Crystal & Theory & Remark & Adatom adsorption energy E$_{ads}$ (gas-phase atom as zero, negative if bound) [eV] \\
\hline
Pt_1 on Ir(110) & RPBE & the same calculation in r2SCAN+rVV10 missed its lab check on metal adatoms & -5.177 \\
single In adatom on clean AlN(10$\bar{1}$0) & r2SCAN+rVV10 & this method missed its lab check on metal adatoms & -2.193 \\
isolated V adatom on F-covered Si(111) (F bound 1:1 to the top-layer Si atoms) & r2SCAN+rVV10 & this method missed its lab check on metal adatoms; an idealized termination & -2.209 \\
a single Pd adatom on bare anatase TiO2(101) & DFT (PBEsol) & the same calculation in r2SCAN+rVV10 missed its lab check on metal adatoms & -2.261 \\
single Ir adatom on clean ZrN(100) & r2SCAN+rVV10 & this method missed its lab check on metal adatoms; the program warned about an electronic state & -5.708 \\
single V adatom on clean NiSi(010) (Pnma setting with b as the shortest axis) & RPBE & the same calculation in r2SCAN+rVV10 missed its lab check on metal adatoms; the adatom is metastable, as it's lower once it enters or rearranges the surface; probably depends on the cell's size; functionals disagree on its spin; the thin slab distorts; the surface is metastable, as it has a lower form & -4.667 \\
Ga_1 on Cu(110) & DFT (PBEsol) & the same calculation in r2SCAN+rVV10 missed its lab check on metal adatoms & -3.704 \\
P_1 on Au(111) & DFT (PBEsol) & not checked against measurements & -4.152 \\
adsorbed Ag monomer on W(110) stretched biaxially by 3% & r2SCAN+rVV10 & this method missed its lab check on metal adatoms & -3.210 \\
single Ti adatom on 1L-WS$_2$ & r2SCAN+rVV10 & this method missed its lab check on metal adatoms; the adatom is metastable, as it's lower once it enters or rearranges the surface & -1.860 \\
a single Al adatom on Ag(111) under 3% of biaxial tension & RPBE & the same calculation in r2SCAN+rVV10 missed its lab check on metal adatoms & -2.134 \\
a single Cr adatom on monolayer 1T-PtS2 & HSE06+D3(BJ)//r2SCAN+rVV10 & the same calculation in r2SCAN+rVV10 missed its lab check on metal adatoms & -1.798 \\